GaP (gallium monophosphide), palladium on the gallium site (Pd_Ga), charge 0, spin 3/2, about Td symmetry, nucleus: Ga with 4 P at 2.36 Å, 6.67 Å from the atom with the most spin, mean of 12 alike | HSE (remark: the ground state is unsure; the isotropic part lacks core polarization) | smallest-magnitude principal value of the ⁶⁹Ga hyperfine tensor -2.24 MHz | gallium-69 hyperfine parameter along the principal axis of second-strongest coupling -2.40 MHz | largest-magnitude principal value of the ⁶⁹Ga hyperfine tensor -2.57 MHz
GaN (gallium mononitride), magnesium–indium defect pair (Mg_Ga–In_Ga), charge 0, spin 1/2, about C1 symmetry, nucleus: Ga with 4 N at 1.92 to 1.95 Å, 5.05 Å from the atom with the most spin | HSE (remark: may not be the lowest state of this charge; the cell is far too small for this state; sensitive to the k-mesh; the isotropic part lacks core polarization) | smallest-magnitude principal value of the ⁶⁹Ga hyperfine tensor -31.0 MHz | gallium-69 hyperfine parameter along the principal axis of second-strongest coupling -35.3 MHz | largest-magnitude principal value of the ⁶⁹Ga hyperfine tensor -36.3 MHz
beta-gallium sesquioxide (No. 12), calcium on the gallium site (Ca_Ga), charge 0, spin 1/2, on the Ga site with 6 O at a mean 2.00 Å, about C1 symmetry, nucleus: Ga with 6 O at 1.93 to 2.08 Å, 3.51 Å from the atom with the most spin | HSE (remark: the isotropic part lacks core polarization) | smallest-magnitude principal value of the ⁶⁹Ga hyperfine tensor -6.19 MHz | gallium-69 hyperfine parameter along the principal axis of second-strongest coupling -7.38 MHz | largest-magnitude principal value of the ⁶⁹Ga hyperfine tensor -7.51 MHz
GaAs (gallium monoarsenide), silicon–nitrogen defect pair (Si_Ga–N_As), charge 0, spin 1/2, about Cs symmetry, nucleus: Ga with 1 N at 2.14 Å and 3 As at 2.49 to 2.52 Å, 3.3 Å from the atom with the most spin | HSE (remark: this charge is never the stable one; probably depends on the cell's size; rough, as it's sensitive to the k-mesh; the isotropic part lacks core polarization) | smallest-magnitude principal value of the ⁶⁹Ga hyperfine tensor 152 MHz | gallium-69 hyperfine parameter along the principal axis of second-strongest coupling 153 MHz | largest-magnitude principal value of the ⁶⁹Ga hyperfine tensor 168 MHz